First-principles data

| compound | theory | remark | result |
|---|---|---|---|
| Pd2Si contact to 3C-SiC(100) | r2SCAN with HSE06 band edges | this method failed its lab check | electron barrier 0.32 eV; hole barrier 1.90 eV |
| LaSi contact to Si(110), with Bi segregated at the interface | r2SCAN meta-GGA | - | interface energy 0.59 J/m² |